Compound  Space group  System  Theory  Remark  Result
alpha-Ga2O3  -  point defect C_O, net charge -1, 1 unpaired e⁻, 1E20 defects/cc, free-carrier scattering omitted  HSE06 (partly with r2SCAN force constants) + T-matrix and Boltzmann transport  the same calculation in r2SCAN missed its lab check on dopants that give free carriers; the defect's scattering is probably a little low; leaves out scattering by the defect's spin or reorientation; the change in the bonds probably reaches beyond the atoms calculated  mean phonon-defect scattering rate from the force-constant change alone (1.5 THz) 0.56 ns⁻¹; mean phonon-defect scattering rate from the force-constant change alone (2 THz) 2.1 ns⁻¹; mean phonon-defect scattering rate from the force-constant change alone (3 THz) 45 ns⁻¹; mean phonon-defect scattering rate from the force-constant change alone (4 THz) 59 ns⁻¹; mean phonon-defect scattering rate from the force-constant change alone (6 THz) 33 ns⁻¹; mean phonon-defect scattering rate from the force-constant change alone (8 THz) 82 ns⁻¹
zinc-blende GeSi  F-43m  Au on Ge's site, ordered model, charge +1, no free-carrier scattering, 1e20 defects/cm³  HSE06 (partly with r2SCAN force constants) + T-matrix and Boltzmann transport  the same calculation in r2SCAN missed its lab check on dopants that give free carriers; rough, as its electronic state depends on the k-points; the real, disordered material conducts heat much less well; rough, as an atom is too loosely held to be harmonic; the force constants are rough  mean phonon-defect scattering rate from the force-constant change alone (0.5 THz) 34 ns⁻¹; mean phonon-defect scattering rate from the force-constant change alone (1 THz) 170 ns⁻¹; mean phonon-defect scattering rate from the force-constant change alone (1.5 THz) 59 ns⁻¹; mean phonon-defect scattering rate from the force-constant change alone (2 THz) 44 ns⁻¹; mean phonon-defect scattering rate from the force-constant change alone (3 THz) 92 ns⁻¹; mean phonon-defect scattering rate from the force-constant change alone (4 THz) 90 ns⁻¹
GaInO4Zn  R3m  point defect Li_Ga, modeled as ordered, q = -2 defects at 1E20/cm³, no phonon scattering by electrons or holes  PBEsol (partly with r2SCAN force constants) + T-matrix and Boltzmann transport  the same calculation in r2SCAN missed its lab check on dopants that give free carriers; the defect's scattering is probably a little low; the real, disordered material conducts heat much less well  mean phonon-defect scattering rate from the force-constant change alone (0.5 THz) 0.038 ns⁻¹